Calculated properties

Formula, Symmetry, Case, Theory, Remark, Result
Au1 Br1 F6, P2_1, -, r²SCAN, -, "n for E ∥ (θ = 58° from z, φ = 180° from x) 1.494; n for E ∥ (θ = 32° from z, φ = 0° from x) 1.681; refractive index n_b (E ∥ b) 1.851"
Sn2SeS3, Cm, -, HSE06 with spin–orbit coupling, -, "undoped electrical conductivity over relaxation time along the best-conducting direction at 900 K 0.00047 ×10¹⁸ per Ω m s; electrical conductivity divided by relaxation time (undoped, second-best conducting axis, 900 K) 0.00030 ×10¹⁸ per Ω m s; σ_3/τ (undoped, 900 K) 9.3e-05 ×10¹⁸ per Ω m s"
SrCaMgP2, Cmc21, holes, r²SCAN with spin–orbit coupling, -, (S²σ/τ)_max at T = 300 K subject to abs(S) ≥ 100 μV/K 4.2 ×10¹⁰ W/(m K² s); (S²σ/τ)_max at T = 600 K subject to abs(S) ≥ 100 μV/K 15 ×10¹⁰ W/(m K² s)
Bi2 Mg4 O9, P-3c1, absolute temperature 300 K, r²SCAN, -, lattice thermal conductivity 8.0 W m-1 K-1; monoisotopic lattice thermal conductivity 8.1 W m-1 K-1; lattice thermal conductivity at a grain size of 100 nm 4.2 W m-1 K-1; lattice contribution to the thermal diffusivity 2.9 mm²/s; C_V 2.76 MJ/(m³ K); mode-heat-capacity-weighted average anharmonic linewidth as a percentage of frequency 1.3
ordered Ba0.5Sr0.5ZrO3, P4/mmm, -, r²SCAN, has imaginary modes; without LO-TO splitting, highest Γ-point phonon frequency 760 1/cm
B3 aluminium phosphide, -, -, r²SCAN, -, mean linear thermal expansivity at 1000 K 4.8 ppm/°C; mean linear thermal expansivity at 1300 K 4.9 ppm/°C
As1 Ba1 O6 V1, P2_1/c, hole transport, r²SCAN with spin–orbit coupling, -, thermopower at 900 K for a doping level of 1e+18 cm⁻³ 799 μV/K; thermopower at 900 K for a doping level of 1e+19 cm⁻³ 601 μV/K; thermopower at 900 K for a doping level of 1e+20 cm⁻³ 402 μV/K; thermopower at 900 K for a doping level of 1e+21 cm⁻³ 203 μV/K
Ag2 B1 Ga1 Se4, I-4, hole transport, HSE06 with spin–orbit coupling, -, maximum PF/τ at 300 K 24 ×10¹⁰ W/(m K² s); maximum PF/τ at 600 K 50 ×10¹⁰ W/(m K² s); maximum PF/τ at 900 K 64 ×10¹⁰ W/(m K² s)
Th2N2Se, P-3m1, -, r²SCAN, -, "rms vibrational amplitude of thorium in the c direction at 298 K 0.059 Å; root mean square atomic displacement (Th, ⊥ c, 298 K) 0.061 Å; rms vibrational amplitude of nitrogen in the c direction at 298 K 0.074 Å; root mean square atomic displacement (N, ⊥ c, 298 K) 0.078 Å; rms vibrational amplitude of selenium in the c direction at 298 K 0.072 Å; root mean square atomic displacement (Se, ⊥ c, 298 K) 0.081 Å"
NiO2 (nickel dioxide), P6_3mc, -, r²SCAN and r²SCAN+U and r²SCAN+U+rVV10, signs depend on the cell's orientation, r51 0.34 pm/V; r33 -0.24 pm/V; r13 0.12 pm/V
LaAgOS (lanthanum silver oxysulfide), P4/nmm, -, r²SCAN, -, centre of the most intense infrared absorption band 299 1/cm; infrared intensity I_IR of the strongest IR-active phonon 1295 km/mol; ΣI_IR 2876 km/mol; max. polar LO freq. 539 1/cm
As2 Mn1 Sr2, Cmc2_1, -, HSE, -, high-frequency dielectric constant ε_∞ 7.89; refr. index 2.81; optical birefringence 0.097; reflectivity below the band gap 0.225; electronic polarizability 22.9 Å³ per formula unit
LiInSiO4, Pnma, -, r²SCAN, -, high-frequency dielectric constant ε_∞ 3.13; ionic permittivity 6.08; refr. index 1.77; optical birefringence 0.034; reflectivity below the band gap 0.077; electronic polarizability 7.65 Å³ per formula unit
laihunite (Fe3Si2O8), -, -, r²SCAN+U, -, mean phonon frequency ⟨ω⟩ for Fe atoms 234 1/cm; mean phonon frequency ⟨ω⟩ for Si atoms 573 1/cm; mean phonon frequency ⟨ω⟩ for O atoms 494 1/cm
Rh2O2F3, C2/c, -, r²SCAN, -, nearest-neighbour Rh–O distance 1.94 Å; nearest-neighbour Rh–F distance 2.00 Å
Pb1 Sn3 Te4, Cmmm, -, r²SCAN with spin–orbit coupling, "The undoped crystal's own electrons and holes change the coefficient by 10 μV/K or more up to 10¹⁸ per cm³ at 300 K, up to 10¹⁹ at 600 K and up to 10²⁰ at 900 K, and the second set's often at heavier doping and lower temperature too. Those values hang on the gap, and on giving electrons and holes the same relaxation time. r2SCAN usually makes a gap too narrow. HSE06 gives these bands a gap of 0.05 eV", intrinsic carrier concentration at 300 K 1.6e+18 cm⁻³; intrinsic carrier concentration at 600 K 7.3e+18 cm⁻³; intrinsic carrier concentration at 900 K 2.2e+19 cm⁻³